DFT results

[DFT-PBEsol] Mg2PdGa8 in Cmmm, indium substituting for gallium (In_Ga) (site 1 of 3), 1/24 substitution: lattice constant a = 5.972 Å, cell parameter along the b axis = 5.957 Å, c-axis length = 11.06 Å, mean dopant–neighbour distance over the 12 closest atoms = 3.071 Å, per-atom volume change ΔV/V0 = 1.745 %
[DFT-PBEsol] Pd2PtZn2O8 in C2/m: formation energy = -0.77 eV atom⁻¹
[MACE-MPA-0 (machine-learned potential)] HfZr3O8 in C222, neutral oxygen-site vacancy (V_O) (site 3 of 3), 36-site supercell, all Δμ = 0 relative to the elemental phases: formation energy E_f = 5.83 eV
[DFT-PBEsol] La3Pd2NiSn3(10-10) in P-62m, 19.7 Å thick film: surface formation energy = 1.18 J/m2
[DFT-PBEsol] SiCO4 in P1: formation energy = -1.89 eV atom⁻¹
[DFT-PBEsol] K2MgC2O6 in R-3m, sodium substituting for magnesium (Na_Mg), 1/4 substitution (remark: doubtful: the moment doesn't fit the electron count, so bands are partly filled on this k-mesh): net magnetic moment of the simulation cell (spin only) = 0.697 μ_B, largest local spin magnetic moment μ_spin = 0.024 μ_B
[EAM (force field)] MgPtPd4 in Cmmm (remark: without LO-TO splitting): maximum zone-center phonon frequency (no LO-TO splitting) = 358 cm^-1
[DFT-PBEsol] Zr3Pt3ZnAl2 in Amm2, (010) surface, 18.3 Å film: surface formation energy = 2.22 J/m2
[DFT-PBEsol] Sn3Si3CGe5 in Cm, neutral tin antisite on the silicon site (Sn_Si) (site 1 of 3), calculated in a cell of 36 atoms: N(E) within ~0.4 eV of EF = 0.071 states/eV per atom
[vdW-DF] La6YSe8 in I4/mmm, neutral selenium-site vacancy (V_Se) (6-fold site), 30-site supercell, all Δμ = 0 relative to the elemental phases (remark: doubtful: it includes the strain energy of another functional's geometry): formation energy E_f = 4.65 eV
[DFT-r2SCAN] MoZn3(0001) in P63/mmc, 6.6 Å thick film: average distance from each atom to its closest neighbor = 2.618 Å, vertical distance between the film's topmost and bottommost nuclei = 4.630 Å, smallest interatomic separation = 2.570 Å
[DFT-PBEsol] Hf4W2Al5Sn in P2/m, well-separated dopants: N(E) within ~0.4 eV of EF = 0.621 states/eV per atom, pair interaction energy (negative = attractive) = 0.138 eV